Tl4Nb2S11 (P-1), (110)-oriented surface, TlS3-terminated, with Tl beneath; r2SCAN+rVV10; outer atoms move out from slab middle (Tl): -0.17 Å; outer atoms move out from slab middle (S): 0.02 Å
CdZn4Te4Se (Imm2), (100)-oriented surface, CdZn4Te4Se-terminated, with CdZn4Te4Se beneath; r2SCAN+rVV10; outer atoms move out from slab middle (Te): 0.21 Å; outer atoms move out from slab middle (Zn): -0.53 Å; outer atoms move out from slab middle (Se): 0.16 Å; outer atoms move out from slab middle (Cd): -0.56 Å
La3CS2 (Fddd), (111)-oriented surface, LaS-terminated, with S beneath; DFT-r2SCAN; outer atoms move out from slab middle (S): -0.09 Å; outer atoms move out from slab middle (La): -0.33 Å
NiAs-type platinum monobismuthide, (10-10)-oriented surface, Bi-terminated, with 2 Pt beneath; DFT-r2SCAN; outer atoms move out from slab middle (Bi): -0.18 Å